Within r2SCAN meta-GGA, an O atom (bonded to 1 In, 1 Ga and 1 Zn; 3.10 Å from the defect) at an O vacancy holding one H (charge +1; as H on metal; the missing O was bonded to 1 Ga and 2 Zn; nearest metals Zn at 1.8 Å, Zn at 2.6 Å, Ga at 3.5 Å, Zn at 3.6 Å and Zn at 3.6 Å) in amorphous-phase InGaZnO<sub>4</sub> (remark: not checked against measurements; a learned potential made the glass; includes a lasting rearrangement of the glass; without the cell's charged background, about 0.2 eV higher per unit of positive charge; with the core hole its sign may differ) is found to have a ΔE<sub>B</sub>(O 1s, initial state) with respect to the pristine-film O average of -0.01 eV and an O 1s binding energy shift in the initial-state approximation, relative to the same atom without the defect of -0.03 eV.